{"formula": "Ba2InAsO", "sg": "P2_1/m, #11", "xc": "r²SCAN+rVV10 shifted to the HSE06 gap", "index of refraction at 589 nm for light polarized 6° from the c-axis": 2.75, "n(589 nm) nearly ⊥ bc": 3.26, "b-axis refractive index at 589 nm": 3.60}
{"formula": "CaBePF", "sg": "P4/nmm, #129", "xc": "r²SCAN shifted to the HSE06 gap", "RI at 589 nm (polarization ⊥ c)": 2.77, "nc(589 nm)": 2.45}
{"formula": "YBiFe6(BO3)8", "sg": "P2, #3", "xc": "r²SCAN+U shifted to the HSE06 gap", "index of refraction at 589 nm for light polarized 49° from the c-axis": 1.98, "b-axis refractive index at 589 nm": 2.08, "RI at 589 nm (vibration direction 26° from a)": 2.08}
{"formula": "Tl2Pb2Te3", "sg": "C2/m, #12", "xc": "r²SCAN shifted to the HSE06 gap+SOC", "RI at 589 nm (vibration direction 30° from a)": 4.82, "index of refraction at 589 nm for light polarized 31° from the c-axis": 4.15, "b-axis refractive index at 589 nm": 5.06}
{"formula": "Ag2NiCl4", "sg": "Cmmm", "xc": "r²SCAN+U shifted to the HSE06 gap", "n (E ∥ a, λ = 589 nm)": 1.95, "b-axis refractive index at 589 nm": 1.94, "nc(589 nm)": 1.94}
{"formula": "InTiI4", "sg": "C2/m, #12", "xc": "r²SCAN+U+rVV10 shifted to the HSE06 gap", "b-axis refractive index at 589 nm": 2.45, "RI at 589 nm (vibration direction 15° from a)": 2.56, "index of refraction at 589 nm for light polarized 31° from the c-axis": 3.53}
{"formula": "BiV5O10", "sg": "P1, #1", "xc": "r²SCAN+U shifted to the HSE06 gap", "RI at 589 nm (vibration direction 29° from a)": 2.38, "refractive index at 589 nm in a direction 29° from the b axis": 2.54, "principal refractive index at 589 nm (axis nearly normal to the ab plane)": 3.17}
{"formula": "Ba3Ga2Bi4", "sg": "C2/c, #15", "xc": "r²SCAN+rVV10 shifted to the HSE06 gap", "index of refraction at 589 nm for light polarized 35° from the c-axis": 3.59, "RI at 589 nm (vibration direction 34° from a)": 3.96, "b-axis refractive index at 589 nm": 4.46}
{"formula": "Cs3In2Cl9", "sg": "R-3c, #167", "xc": "r²SCAN+rVV10 shifted to the HSE06 gap", "RI at 589 nm (polarization ⊥ c)": 1.78, "nc(589 nm)": 1.77}
{"formula": "AgS2IO8", "sg": "C2/m", "xc": "r²SCAN+rVV10 shifted to the HSE06 gap", "n(589 nm) nearly ⊥ bc": 1.69, "b-axis refractive index at 589 nm": 2.04, "index of refraction at 589 nm for light polarized 5° from the c-axis": 2.11}
{"formula": "C11H10O3N2S", "sg": "Cm, #8", "xc": "r²SCAN+rVV10 shifted to the HSE06 gap", "b-axis refractive index at 589 nm": 1.72, "index of refraction at 589 nm for light polarized 33° from the c-axis": 1.75, "RI at 589 nm (vibration direction 38° from a)": 1.80}
{"formula": "Hf2Ni2InBi", "sg": "I-42d, #122", "xc": "r²SCAN shifted to the HSE06 gap", "RI at 589 nm (polarization ⊥ c)": 4.54, "nc(589 nm)": 4.72}
{"formula": "FrPt2Se3", "sg": "R-3m, #166", "xc": "r²SCAN+rVV10 shifted to the HSE06 gap", "RI at 589 nm (polarization ⊥ c)": 4.31, "nc(589 nm)": 2.75}
{"formula": "BiI2Cl", "sg": "C2/m, #12", "xc": "r²SCAN shifted to the HSE06 gap+SOC", "index of refraction at 589 nm for light polarized 43° from the c-axis": 2.75, "b-axis refractive index at 589 nm": 2.83, "RI at 589 nm (vibration direction 24° from a)": 3.54}
{"formula": "CrPuO4(OH)2", "sg": "P-1, #2", "xc": "r²SCAN shifted to the HSE06 gap", "RI at 589 nm (vibration direction 59° from a)": 2.06, "index of refraction at 589 nm for light polarized 32° from the c-axis": 2.70, "RI at 589 nm (vibration direction 31° from a)": 3.36}
{"formula": "Zn2MnBr6", "sg": "Ibam, #72", "xc": "r²SCAN+U+rVV10 shifted to the HSE06 gap", "n (E ∥ a, λ = 589 nm)": 1.91, "b-axis refractive index at 589 nm": 1.87, "nc(589 nm)": 1.87}